Simulation summary

elemental silicon-I, substitutional Bi impurity neighboring a substitutional N impurity (BiSi–NSi), q = 0, C3v
functional: DFT-r2SCAN
mean bond length d_N–Si from the defect N to its 3 nearest Si atoms (64-atom host supercell, 1×1×1 k-mesh): 1.847 Å
net spin magnetic moment: 0 μ_B